DFT results

| formula | space group | system | method | thermopower at 900 K for a doping level of 1e+18 cm⁻³ [μV K⁻¹] | thermopower at 900 K for a doping level of 1e+19 cm⁻³ [μV K⁻¹] | thermopower at 900 K for a doping level of 1e+20 cm⁻³ [μV K⁻¹] | thermopower at 900 K for a doping level of 1e+21 cm⁻³ [μV K⁻¹] |
|---|---|---|---|---|---|---|---|
| KPt2S3 | R-3m | conduction electrons | HSE06+SOC | -665 | -467 | -272 | -99 |
| AgBiTe2 | R-3m | p-type conduction | HSE06+SOC | 25 | 44 | 174 | 131 |